Computed values

compound	space group	system	method	remark	result
Ge3 Pd3 Pt1 Si1	Imm2, No. 44	-	DFT-LDA	-	DOS near E$_F$ (about ±0.4 eV) 0.239 states/eV per atom
Ag2 Bi1 In1 Li4	R3m, No. 160	neutral Bi$_\text{Li}$ (site 4 of 4), 32-atom supercell	GGA-PBEsol	-	average displacement of first-nearest-neighbor atoms away from the defect site 0.080 Å; max. displacement of host atoms 0.333 Å
luzonite-type In$_{0.25}$Ga$_{0.75}$P	-	-	RPBE	-	V/N 23.1 Å³/atom
Br1 H1 Sr1	P4/nmm, No. 129	Te$_\text{Br}$, on 1 of 16 sublattice sites	r²SCAN+rVV10	-	substitution energy 3.31 eV
Sc2GaN3	Cmc21	Cd substituting for Sc, 1 in 12	GGA-PBE	doubtful: it includes the strain energy of another functional's geometry	substitution energy 5.62 eV
Ge1 Si1 W1	I4mm, No. 107	neutral Ge$_\text{Si}$, 27-atom supercell, elemental reference states	MACE-MPA-0 (machine-learned potential)	-	defect formation energy 0.59 eV
Co1 Ni3 Si8	Pm$\bar{3}$m, No. 221	-	GGA-PBEsol	-	DOS near E$_F$ (about ±0.4 eV) 0.190 states/eV per atom
α-Ga$_2$O$_3$(0001) surface	-	4.5 Å thin film	HSE06@PBE	-	ionisation energy 7.45 eV
ordered TiVSi$_{1.5}$Ge$_{0.5}$	Fmm2, No. 42	-	PET-OMat-S (machine-learned potential)	-	transverse wave speed c$_T$ in a polycrystalline solid 3.426 km s⁻¹; Θ$_D$ (elastic) 469.0 K
FeSi-type RuSi	P2$_1$3, No. 198	-	GGA-PBEsol	-	V/N 12.9 Å³/atom
Hf1 Mo1 Si1(010) surface	Pnma, No. 62	5.2 Å thin film	GGA-PBE	doubtful: it includes the strain energy of another functional's geometry	surface energy 2.64 J/m2
ordered Sn$_{0.5}$Ge$_{0.25}$Si$_{0.25}$	-	(010) surface slab, thickness ≈ 8 Å, indices referred to the ordered cell, Pb substituted for the outermost Ge	r²SCAN	-	workfunction 4.08 eV
Li1 Sb1 Te2(10$\bar{1}$0) surface	P$\bar{3}$m1, No. 164	3.7 Å thin film	r²SCAN	-	calculated band gap 0.00 eV
ordered SnS$_{1.5}$Te$_{0.5}$	Ima2, No. 46	neutral v$_\text{S}$ (site 1 of 2), 24-atom supercell, elemental reference states	GGA-PBE	-	defect formation energy 0.92 eV
Ag2 Al3 Co2(010) surface	Cm, No. 8	5.7 Å thin film	SCAN	doubtful: it includes the strain energy of another functional's geometry	surface energy 1.87 J/m2
Se1 Zn1	-	(110) surface slab, thickness: approx. 10 Å	revTPSS	-	conduction band minimum below the vacuum level 3.65 eV